Task: estimate the hybrid DFT (HSE06) result for LaPt4Al3 (space group R-3m) (+0.75% biaxial strain in the (11-20) plane).
Answer: cell volume per atom 17.8 A^3/atom

Q: What does rVV10 give for monoclinic Y₂LuF₃Br₆ (space group C2/m, No. 12)?
A: The cell volume per atom is 28.0 A^3/atom.